{"compound": "trigonal HgMn₃Se₃Te", "space_group": "P3m1", "method": "LDA", "remark": "not the ground state", "net spin moment [μ_B/atom]": 1.86}
{"compound": "L12 MnNi₃", "system": "uniaxial [110] strain of -2%", "experiment": "unstrained MnNi3 (Cu3Au type, Pm-3m): saturation moment per atom = 1.1 μB (0 K, ordered state)", "method": "PBEsol", "net spin moment [μ_B/atom]": 1.12}
{"compound": "Na3CrMo2O6", "space_group": "C2/m", "method": "OFR2", "remark": "not the ground state", "net spin moment [μ_B/atom]": 0.25}
{"compound": "trigonal ZrNb₂ReS₈", "space_group": "P3m1", "system": "biaxial ε_∥ = -0.8%, (0001) plane", "method": "HISS", "net spin moment [μ_B/atom]": 0.16}
{"compound": "Rb2MnI4", "space_group": "I4/mmm", "system": "-0.75% biaxial strain in the (001) plane", "method": "r2SCAN+rVV10", "net spin moment [μ_B/atom]": 0.00}
{"compound": "rhombohedral TaMn₃S₈", "space_group": "R3̄m", "method": "rVV10", "net spin moment [μ_B/atom]": 0.67}
{"compound": "RhCuAg4", "space_group": "Pmmm", "method": "r2SCAN", "net spin moment [μ_B/atom]": 0.12}
{"compound": "cubic VCu₂Al", "space_group": "Fm3̄m", "method": "PBEsol", "net spin moment [μ_B/atom]": 0.33}
{"compound": "tetragonal K₂MoF₅", "space_group": "P4/mmm", "method": "DSH", "remark": "not the ground state", "net spin moment [μ_B/atom]": 0.38}
{"compound": "hexagonal Cd₂MnS₃", "space_group": "P6₃mc", "system": "using the Cd₂ZnS₃ cell parameters", "method": "r2SCAN+rVV10", "net spin moment [μ_B/atom]": 0.83}
{"compound": "rhombohedral Ba₃NiO₄", "space_group": "R3̄c", "method": "TASK", "net spin moment [μ_B/atom]": 0.25}
{"compound": "rhombohedral CsErS₂", "space_group": "R3̄m", "system": "biaxial ε_∥ = -1.2%, (0001) plane", "method": "PBEsol", "net spin moment [μ_B/atom]": 0.75}